r2SCAN+rVV10 gives MoSi₂ (001) with a Be (0001) overlayer a separation work of 2.47 J/m^2, an adhesion energy Wad (capped at twice the metal's surface energy) of 2.47 J/m^2, a contact angle of 76 deg and an interfacial distance of 1.93 angstrom.
r2SCAN+rVV10 gives the trigonal Ag₂F (101̄0)/zircon-type ZrSiO₄ (110) interface a d_min (film–substrate) of 2.05 angstrom and an interface dipole of -0.87 eV.
r2SCAN+rVV10 with HSE06 band edges gives Cm AlGa3N4(010) [wurtzite (11-20)] on Cm InGa3N4(010) [wurtzite (11-20)] a valence band lineup (film measured from the substrate) of -0.49 eV and a conduction band lineup (film measured from the substrate) of 1.06 eV.
r2SCAN+rVV10 predicts that the cubic ScPt₃ (100)/orthorhombic GeS (100) interface (remark: this method failed a lab check: work of separation) has an ideal work of separation (W_sep) of 1.74 J/m^2.
DFT (r2SCAN) gives GdSi/BeTe (001) an interfacial energy σ of -0.03 J/m^2.
HSE06 + SOC gives AlAs0.4375Sb0.5625/In0.75Al0.25As on InP(110) a conduction band lineup (second layer measured from the first layer) of -0.598 eV, a valence band lineup (first layer measured from the second layer) of 0.099 eV, a calculated energy gap of the first layer of 1.399 eV and a calculated energy gap of the second layer of 0.900 eV.
r2SCAN+rVV10 with HSE06 band edges gives a hexagonal GaN (112̄0)/spinel MgIn₂S₄ (100) junction a valence band lineup (film measured from the substrate) of -0.42 eV and a conduction band lineup (film measured from the substrate) of 0.05 eV.
HSE06 + SOC predicts that GaAs0.125Sb0.875/InAs0.875P0.125 on GaSb(001) has a conduction band lineup (second layer measured from the first layer) of -0.653 eV, a valence band lineup (first layer measured from the second layer) of 0.559 eV, a calculated energy gap of the first layer of 0.438 eV and a calculated energy gap of the second layer of 0.344 eV.